Q: What does DFT (r2SCAN) give for CoLa₂N₃ (Immm, #71)?
A: The V/N is 14.8 Å3/atom.

Q: What does OFR2 give for SrMgLi2Ga2 (P-3m1)?
A: The calculated bandgap is 0.00 eV.

Task: estimate the DFT-PBEsol result for HfO₆ScTa (P3̄1c, #163) (-2.25% biaxial strain in the (0001) plane, other dimensions held).
Answer: energy relative to the unstrained structure 21.40 meV per atom and mean in-plane stress (negative in compression) -12.98 GPa

Task: estimate the DFT (r2SCAN) result for Cu2SiS3 (Cm).
Answer: V/N 17.6 Å3/atom

Q: What does DFT (r2SCAN) give for FeMoP₂Sr (I4̄m2, #119) (spins 120° spiral)?
A: The D(E) averaged from about 0.4 eV below to about 0.4 eV above EF is 0.469 states/eV per atom and the maximum atom-resolved spin moment is 2.458 Bohr magnetons.

Q: What does DFT (r2SCAN) give for Ca₂Se₃ (P1̄, #2)?
A: The Debye temperature from elastic wave velocities is 250.5 K.

Q: What does mTASK give for iodine(III) chloride (P1̄, #2) (at 1 GPa)?
A: The hole effective mass (harmonic mean over directions) is 2.082 mₑ.

Q: What does DFT-PBEsol give for plumbous oxide (Fm3̄m, #225)?
A: The polycrystalline longitudinal elastic wave velocity vl is 3.719 km/s, the transverse wave speed cT in a polycrystalline solid is 1.904 km/s and the Debye temperature from elastic wave velocities is 245.2 K.